DFT results

crystal & case & functional & remark & result \\
\hline
GaN/Si3N4 heterostructure formed on the polar surfaces of GaN & N dangling bond (backed by two Si and one Ga) (charge -1; 1.1 Å into the amorphous Si3N4 from the interface at the Ga face (0001) of GaN; nearest its centre are N at 0.0 Å, Si at 1.7 Å and Si at 1.7 Å) in a stack & PBEsol on HSE06 geometries & atoms' shifts narrowly missed their lab check; one small model of the interface & change in initial-state N 1s binding energy caused by the defect at one atom 0.0 Å from its centre -1.91 eV; defect-induced Si 2p XPS binding energy shift in the initial-state approximation for the one atom of the lower-valued of 2 types located 1.7 Å from the center of the defect -0.85 eV; initial-state Si 2p BE shift due to the defect for the atom with the higher of 2 distinct values 1.7 Å from its center -0.76 eV; change in initial-state Ga 2p binding energy caused by the defect at one atom 1.9 Å from its centre -0.73 eV; initial-state N 1s core-electron binding energy shift (ΔCEBE) induced by the defect on one atom lying 2.8 Å from its centre, the 3rd of 3 classes at that radius from highest to lowest value -0.76 eV; initial-state N 1s core-level binding-energy shift from the defect, 2-atom mean at 2.8 Å from the defect's centre, sort ranked 2nd highest in value of 3 there -0.59 eV \\
Al0.25Ga0.75N/Si3N4 heterostructure formed on the polar surfaces of Al0.25Ga0.75N & Ga dangling bond (backed by three N) (charge -1; 0.5 Å into the Al0.25Ga0.75N from the interface at the metal face (0001) of Al0.25Ga0.75N; nearest its centre are Ga at 0.0 Å, N at 2.0 Å and N at 2.0 Å) in a stack & PBEsol on HSE06 geometries & atoms' shifts narrowly missed their lab check; one small model of the interface; the defect has rebonded away from its first site & change in initial-state N 1s binding energy caused by the defect at one atom 3.3 Å from its centre -0.25 eV; change in initial-state N 1s binding energy caused by the defect at one atom 3.4 Å from its centre -0.90 eV \\